Computed values

Formula	Symmetry	Theory	Computed band gap [eV]
BaEuAg2Se2F2	P4mm	DFT-HSE06	1.45
C₄H₄O₂N₂	P1̄	DFT-HSE06	3.39
Sr2Ni3RhSn4	P-4m2	DFT-r2SCAN	0.00
SrLa₄Al₄TiO₁₅	Pmma	DFT-HSE06	3.74
Ba₃MoO₆	C2/m	DFT-HSE06	3.31
RbCu₂ZrCl₈	P1̄	DFT-HSE06	1.06
Co₂ClF₃	C2/m	r²SCAN+U+rVV10	3.57
Ag₂PdIrF₈	P1̄	DFT-r2SCAN	0.39